{"formula": "Ba2IrZnO6", "sg": "Fm-3m", "case": "at 6 GPa", "xc": "PBEsol+SOC", "remark": "not the ground state", "net moment [μB per atom]": 0.00}